Crystal	Case	Theory	Remark	Et − Ev (+1/0), Si [eV]	Et − Ev (0/-1), Si [eV]
Si(001)/SiO2 interface, model 3	Si dangling bond (backed by three Si, a model of the Pb1 centre) near the interface, distance from interface 1 into the Si: 1.1 Å	hybrid DFT (HSE06)	one site in one model; this method failed its lab check	0.12	1.08